Computed values

Crystal  Case  Functional  Remark  Fermi contact hyperfine constant of ⁷⁵As [MHz]  Axial hyperfine interaction parameter b for ⁷⁵As (where A∥ = a + 2b) [MHz]
GaAs  V$_\text{Ga}$–S$_\text{As}$ pair, charge -1, spin 1/2, about Cs symmetry, nucleus: As with 3 Ga at 2.43 to 2.47 Å, with the most spin, mean of 2 alike  r2SCAN on HSE06 geometries  the isotropic part lacks core polarization; in a test radical the isotropic part was over 25% off the all-electron value  362  80.7